Simulation summary

r2SCAN on r2SCAN+rVV10 geometries run on pristine (0001) facet of β-phase Si3N4, intact adsorbed CO, 0.67 nm⁻² coverage (remark: the surface is metastable, as it has a lower form) finished: shift of the vacuum level by the adsorbate (relative to the adsorbate-free surface) = -0.05 eV
r2SCAN+rVV10 run on one H adatom on unsupported pentagonal single-layer PdSe2 (remark: not checked against measurements) finished: formation energy when neutral (from H2 gas) = 0.98 eV
ωB97M-V//ωB97X-D3(BJ) run on gas-phase ion-pair formation e⁻ + ZnHEt → ZnEt⁺ + H⁻ + e⁻ (remark: not checked against measurements) finished: thermochemical threshold energy at 0 K = 9.56 eV
PBEsol run on Si(110) covered with hydrogen except at the reacting site, band of the Si-H stretch of SiH bonded to two Cl and Ge (one mode per cell) at the reacting site after the step SiH2Cl2(g) → SiHCl2* + H* (at two bonded surface atoms (bare Ge and bare Ge)), computational cell 1.3 nm² in area (remark: the product may have lower forms) finished: harmonic wavenumber = 2163 cm-1
ωB97M-V/SMD//B3LYP-D4 with no outer waters run on formation of [Au(C3H3O4)(OH)(H2O)2]⁺ and H2O from [Au(H2O)4]³⁺ and C3H2O4²⁻ in aqueous solution, ligand, in any protonation state: malonate (remark: this method missed its lab check; the method's mean absolute error on like measurements is 8.1 log units) finished: log10 of the binding constant at 25 °C = 43.2, standard Gibbs energy of reaction at 25 °C = -246.6 kJ/mol
r2SCAN with HSE06 band edges run on zinc-blende GeSi (F-43m), I on Ge's site, in the growth that favours it most, with chemical potentials relative to the elements of -1.06 eV for I and 0 eV for Ge (remark: not checked against measurements) finished: formation energy with Fermi level at valence band top (charge +2) = 4.25 eV, formation energy with Fermi level at valence band top (charge +1) = 4.59 eV, formation energy with Fermi level at valence band top (charge 0) = 5.49 eV, formation energy with Fermi level at valence band top (charge -1) = 6.54 eV, formation energy with Fermi level at valence band top (charge -3) = 9.48 eV, formation energy with Fermi level in mid gap = 5.14 eV
HSE06 run on α-quartz silicon(IV) oxide, V_{Si} center, μ_tot(q = 0) = 0 μB, μ_tot(q = -1) = 1 μB, q = 0 in a metastable atomic configuration (remark: may be a broken-symmetry spin state; one charge is never the lowest (negative U)) finished: transition level above valence band (0/-1) = 3.33 eV, transition level below conduction band (0/-1) = 4.50 eV
rev-vdW-DF2 run on reaction Rh(MeCp)* + O* → Rh(cyclo[C(CH2)CHCHCHCH])* + OH* on Rh(211) finished: C-H distance in the transition state (breaking bond) = 1.40 Å, H-O distance in the transition state (forming bond) = 1.31 Å, magnitude of the transition state's imaginary frequency (rigid slab) = 1492 cm-1, net Bader charge on the adsorbate in the transition state = -0.68 e, zero-point correction to the forward barrier = -0.16 eV
RPBE run on Σ5 (430)/(100)[001] asymmetric tilt grain boundary in fluorite NiSi2 (remark: not checked against measurements) finished: grain boundary energy = 0.873 J/m²
r2SCAN-D4//ωB97X-D3(BJ) run on gas-phase dissociative electron attachment e⁻ + ZnEt(NH2) → ZnEt⁻ + NH2 (remark: not checked against measurements) finished: thermochemical threshold energy at 0 K = 2.70 eV
r2SCAN run on Si in the Σ5 (001) twist grain boundary of BCC Mo, A = 0.99 nm² per solute (remark: only its sign was checked against measurements) finished: Rice-Wang change in the work of separation per solute atom (negative if embrittling) (solute at its most stable site on either fracture surface) = -0.90 eV, change in the work of separation per area (solute at its most stable site on either fracture surface) = -0.15 J/m²
r2SCAN+rVV10 run on AlMe2Cl adsorbate on pristine Re(0001), undissociated, 0.95 molecules/nm² (remark: at best metastable, as a reacted form is lower in r2SCAN+rVV10) finished: shortest bond from adsorbate Al to surface Re = 2.60 Å, shortest bond from adsorbate Cl to surface Re = 2.60 Å, shortest bond from adsorbate C to surface Re = 2.42 Å, largest change in Al-C bond length on adsorption = 0.171 Å, largest change in Al-Cl bond length on adsorption = 0.147 Å, largest change in C-H bond length on adsorption = 0.021 Å